Computed values

* Ca$_{3}$O$_{14}$Si$_{4}$Sn$_{2}$ in C2/c, 119Sn Mössbauer effect: r2SCAN mean IS (vs. CaSnO$_{3}$ or SnO$_{2}$) 1.72 mm/s
* Cs3CeNd2S6 in C2/m: r2SCAN+rVV10 (remark: 4f levels left out) calculated VBM–CBM gap 0.57 eV
* AgAu$_{2}$Mg$_{8}$ in C2/m: r2SCAN average partial charge on magnesium by Bader partitioning 1.33 e, average partial charge on silver by Bader partitioning -3.15 e, average partial charge on gold by Bader partitioning -3.74 e
* GeO$_{6}$Ti$_{2}$ in Ibam: r2SCAN 2p-projected electron count per O site in the occupied bands 4.9, VBM-referenced center of mass of the occupied O 2p partial DOS -1.72 eV